Calculated properties

| Crystal | Space group | System | Functional | Result |
|---|---|---|---|---|
| Hf3TiBi2As2 | P-3m1, trigonal | ordered P-3m1 structure with 50% unlike-atom pairs | r2SCAN meta-GGA | DOS near E_F (about ±0.4 eV) 0.351 states/eV per atom; ΔE relative to the P3m1 configuration 0.020 meV/atom |
| Ba2SrZn3In9 | Fmm2, orthorhombic | - | GGA-PBEsol | DOS near E_F (about ±0.4 eV) 0.337 states/eV per atom |
| HfZrTi2Se2Te6 | Pm, monoclinic | - | r2SCAN+rVV10 | DOS near E_F (about ±0.4 eV) 0.361 states/eV per atom |
| FePtCu | Imm2, orthorhombic | ↑↑ spin arrangement | MS-PBEl | DOS near E_F (about ±0.4 eV) 0.518 states/eV per atom; spin polarization around the Fermi energy -40.26 %; maximum local spin moment 3.110 μ_B |